Calculated properties

Q: What does r2SCAN shifted to the HSE06 gap give for La3NbO4S3 [Pna21, #33]?
A: The refractive index in the long-wavelength limit is 2.39, the high-frequency dielectric constant ε∞ is 5.71, the refractive index at 589 nm is 2.50, the optical birefringence (λ → ∞) is 0.042, the birefringence Δn at 589 nm is 0.057 and the constringence is 17.